First-principles data

r2SCAN+rVV10 predicts that the point defect H_i^× in orthorhombic Nb5B2As (space group #69) (32-atom cell, from the pure elements) has a formation energy of -0.6 eV.
DFT (PBEsol) predicts that a neutral Sn vacancy in NiSn2 (space group Fm-3m) (24-atom cell, Ni-rich) (remark: doubtful) has a formation energy of 1.0 eV.
HSE06 hybrid DFT predicts that the point defect V_Pd^× (site 3 of 4) in tetragonal Ca2Pd7GaP3 (space group #119) (26-atom cell, from the pure elements) (remark: doubtful: it includes the strain energy of another functional's geometry) has a formation energy of 1.6 eV.
MACE-MPA-0 (machine-learned potential) gives a neutral Ba-on-Sr antisite (site 2 of 2) in BaSr3S4 (space group Cmmm) (48-atom cell, from the pure elements) a formation energy of 0.1 eV.